First-principles data

amorphous In-Ga-Zn-O (In:Ga:Zn = 2:2:1), O atom (bonded to 1 In and 2 Ga; 2.54 Å from the defect) at interstitial H (charge -1; as H on metal; nearest metals Ga at 1.6 Å, In at 1.9 Å, Ga at 2.7 Å, Zn at 3.1 Å and Ga at 3.2 Å) by HSE06 on r²SCAN geometries (remark: such values missed their lab check; a learned potential made the glass; usually not the lowest form at this charge) => nuclear quadrupole coupling constant C_Q of ¹⁷O 5.24 MHz
gaseous AlCpH, name: (cyclopentadienyl)hydridoaluminium by ωB97M-V//ωB97X-D3(BJ) => Al 3p character of the added electron's orbital after structural rearrangement of the anion 40 %, Al 3s character of the added electron's orbital after structural rearrangement of the anion 39 %, H 1s character of the added electron's orbital after structural rearrangement of the anion 16 %, ⟨r²⟩^(1/2) of the extra electron's orbital in the rearranged anion 2.0 Å
(2×1) Si(100) with H on every dimer atom, one each, etch step (*Si)2(*SiH)SiCl + HCl(g) → (*Si)(*SiH)SiCl2 + *SiH (HCl breaking the Si-Si back bond), A = 1.18 nm² per surface cell by RPBE//r²SCAN+rVV10 (remark: not checked against measurements; other bonds change too) => reaction energy ΔEr from the isolated reactants to the product 0.42 eV
monoclinic HfO2 (P21/c), Ti on Hf's site, charge -2, spin 1, about C1 symmetry, nucleus: Hf with 7 O at 1.97 to 2.29 Å, 3.92 Å from the atom with the most spin by DD-PBE0 on HSE06 geometries => integrated spin magnetization in the atom's Voronoi volume 0.009 electrons
F⁻ production by DEA to gas-phase HfF(NH3) with Hf(NH3) as the neutral fragment by PBE0-D3(BJ)//ωB97X-D3(BJ) (remark: not checked against measurements) => thermochemical onset at 0 K 3.81 eV
water attack on cluster-modeled GeO2 (Ge(OH)2F-OGe(OH)3) with Ge-O bond rupture in aqueous solution, neat H₂O, associative path, 3 added explicit H₂O by ωB97M-V/C-PCM//B3LYP-D4 (remark: this method missed its lab check) => G_rel of the reactant complex (RC) at 25 °C, with the infinitely separated reactants set to zero 5.5 kJ/mol, Gibbs free energy change at 25 °C from the separated reactants to transition state 1 (Ge-O bond-forming step) 13.0 kJ/mol, free-energy difference at 25 °C (first intermediate, an adduct, minus separated reactants) 7.9 kJ/mol, G(INT2, adduct) − G(separated reactants) at 25 °C 7.3 kJ/mol, relative Gibbs energy of the third transition state (hydrogen transfer, 25 °C, separated reactants = 0) 4.9 kJ/mol, Gibbs free energy of the third intermediate (adduct) relative to the separated reactants at 25 °C 8.8 kJ/mol
the reaction Ni(CO)4* → Ni(CO)3* + CO* on Al/Ni-terminated NiAl(110) precovered with 4.3 CO per nm², 0.94 nm² cell by harmonic transition-state theory on RPBE//rev-vdW-DF2 (remark: any barrier to entering the layer is left out; may be too fast, as any rise to the separated fragments isn't counted) => log10(sr) at 300 °C, with sr the reactive sticking coefficient without blocking by the layer -15.7
amorphous In-Ga-Zn oxide (In:Ga:Zn = 1:3:2), Ga atom (bonded to 4 O; 2.80 Å from the defect) at an O vacancy holding one H (charge -1; as H on metal; the missing O was bonded to 1 In and 2 Ga; nearest metals Ga at 1.8 Å, Ga at 2.0 Å, Ga at 2.8 Å, In at 3.0 Å and Zn at 3.3 Å) by r²SCAN (remark: not checked against measurements; a learned potential made the glass; metals trap two of the electrons, and in HSE06 such forms are almost never as stable as charge +1; includes a lasting rearrangement of the glass; without the cell's charged background, about 0.2 eV higher per unit of positive charge; with the core hole its sign may differ) => initial-state Ga 1s core-level shift (CLS) from the mean Ga binding energy in the defect-free film 0.14 eV, Ga 1s binding energy shift in the initial-state approximation, relative to the same atom without the defect -0.33 eV
H2S/a-InGaZnO4 with 6.9 surface OH groups per nm², coverage 0.86 per nm², reacted: split into SH (on Zn) and H (on O), 1 S-H bond opened by RPBE-D3//r²SCAN+rVV10 (remark: not checked against measurements; one small patch, and a learned potential made the glass; the surface is metastable, as it has a lower form; other products may be lower) => reactive chemisorption energy, gas-phase reference (negative = exothermic) -1.15 eV
single Ag atom adsorbed on suspended single-layer black phosphorus by r²SCAN+rVV10 (remark: not checked against measurements) => neutral defect formation energy referenced to fcc Ag 1.66 eV
clean copper (111) surface, (cyclopentadienyl)tris(dimethylamido)hafnium adsorbed on a full inhibitor layer of CF3COOH (bound by CF3COOH → C2O2F3* + ½ H2; 6.1 per nm²), less one molecule per cell,, slab cell with a surface area of 1.48 nm² by r²SCAN+rVV10 (remark: not checked against measurements; the adsorbed precursor is ionized, so this holds only at about one per cell) => adsorption energy of the intact molecule, negative when bound -0.94 eV
molybdenum atom replacing aluminum at the Σ3 [1-10](112) symmetric tilt grain boundary in RhAl of CsCl type, area per solute atom of 0.87 nm² by GGA-PBEsol (remark: not checked against measurements) => ΔW_sep per solute atom (Rice-Wang), solute at the most stable site of either fracture surface, negative for embrittlement -0.65 eV
single K atom on freestanding h-BN monolayer with a 21.8° tilt grain boundary of pentagon-heptagon (5-7) pairs containing B-B bonds, as adsorbed, bottom-side approach by r²SCAN+rVV10 => QB(K) 0.86 e, local magnetic moment on the K atom from Hirshfeld partitioning 0.08 μ_B, spin moment of the whole cell (N↑ − N↓) 1 μ_B, minimum K–B distance 2.77 Å
gas-phase reaction Ir(CO)(PH3)⁻ → Ir(CO)⁻ + PH3 by ωB97M-V//ωB97X-D3(BJ) (remark: not checked against measurements; unsure, as CCSD(T) disagrees; includes a large, rough spin-orbit shift) => E_diss at 0 K 1.74 eV
wurtzite ZnO with Li on 16.7% of the cation sites and B on 16.7% of the cation sites, stress-free, one quasi-random Zn32Li8B8O48 cell by LDA (remark: the same calculation in r2SCAN+rVV10 missed its lab check) => ion-clamped dielectric constant perpendicular to c 3.98, ε∞,∥ 4.09
HF2⁻ pathway for Si–O cleavage of the SiO_xN_y model cluster Si(NH2)(OH)2-OSiH3 in water, microsolvated by 3 extra waters, 1 mol/L etchant, associative route by ωB97M-V/SMD//B3LYP-D4 (remark: this method missed its lab check) => ΔG of the product complex vs. separated reactants (25 °C) -13.8 kJ/mol
a free-standing (100) film of 6 cation layers cut from antipolar orthorhombic (Pbca) Hf0.5Zr0.5O2, indexed on a 10.0 × 5.2 × 5.1 Å cell, Hf and Zr in alternate planes, with 1 × (O replaced by 2 F) on each face per 27 Å² cell by PBEsol on r²SCAN+rVV10 geometries (remark: not checked against measurements) => γ_surf (mean of both faces, relative to the crystal and free HF and H2O at 0 K) 0.40 J/m2, relative energy ΔE with the bulk m-phase (P21/c) and isolated HF and H2O at 0 K as reference states 150.0 meV per cation, ΔE_bulk of the parent phase relative to the m-phase (P21/c) 40.9 meV per cation, ΔE_rxn per O exchanged for 2 F (clean-slab reference, HF consumed, H2O formed, negative if favored) -2.374 eV, absolute difference in E_vac between the top and bottom surfaces 0.00 eV
gaseous chd, name: 1,3-cyclohexadiene by binary-encounter-Bethe (BEB) theory on Hartree-Fock orbitals with an ωB97M-V threshold (remark: not checked against measurements) => incident electron energy at maximum ionization cross section 74 eV
gaseous SiH2(NSi2H6)⁺, singlet, cation of: (disilylamido)dihydridosilicon by ωB97X-D3(BJ) => distance from the silicon centre to a ligand hydrogen atom 1.468 Å, distance from the silicon centre to a ligand nitrogen atom 1.630 Å, H-Si-H angle (at the central atom) 121 degrees, H-Si-N angle (at the central atom) 120 degrees
gaseous AgI, name: silver monoiodide by ωB97X-D3(BJ) => charge on the Ag atom from Hirshfeld population analysis (HPA) 0.36 e, charge on the I atom from Hirshfeld population analysis (HPA) -0.36 e
amorphous In-Ga-Zn-O (In:Ga:Zn = 3:1:1), O atom (neighbours Ga at 1.84 Å (which has 3 O), Ga at 2.02 Å (5 O), In at 2.05 Å (5 O); 2.91 Å from the defect) at an O vacancy holding one H (charge -1; as H on metal; the missing O was bonded to 2 In and 1 Ga; nearest metals Ga at 1.9 Å, In at 2.2 Å, In at 2.5 Å, In at 3.5 Å and In at 3.7 Å) by LAK ΔSCF on r²SCAN geometries (remark: not checked against measurements; a learned potential made the glass; it may ionize in a larger cell; metals trap two of the electrons, and in HSE06 such forms are almost never as stable as charge +1; without the cell's charged background, about 0.2 eV higher per unit of positive charge) => core-electron binding energy shift ΔCEBE of O 1s from the O mean in the defect-free film -0.28 eV
beta-Si3N4 (P63/m, #176), H–O defect pair (H_i–O_i), spin magnetic moments of 1 and 0 μB in charge states 0 and -1, respectively, metastable in charge state 0 by HSE (remark: one charge is never the lowest (negative U); from an extrapolated curve; such barriers missed their lab check, and real ones can be far lower) => Eb (Marcus), electron capture, q = 0 1.97 eV, classical barrier for hole capture at charge state -1 (configuration-coordinate diagram) 0.01 eV, Marcus barrier for hole capture in charge state -1 0.01 eV
transition state (HfI4 + Si(OH)2(OSiH3)2 → Hf(OSi(OH)(OSiH3)2)I3 + HI, gas phase), singlet path; second reactant: a molecular model of a geminal silanol; surface modeled: silica by ωB97X-D3(BJ) (remark: another of the model's groups binds in the highest saddle, which may lie too low) => distance between the H and I atoms of the bond being made 1.72 Å, Mayer bond order of the forming H-I bond 0.72
an adlayer of atomic F on Mo/N-terminated β-Mo2N(001), 1.08 nm² cell by optB88-vdW//rev-vdW-DF2 (remark: not checked against measurements; the surface itself rearranges; at best metastable in rev-vdW-DF2; may be far too high, as forms that rebuild the surface were set aside) => mean energy of formation per adsorbate from F2(g) at 20.4 per nm² -3.14 eV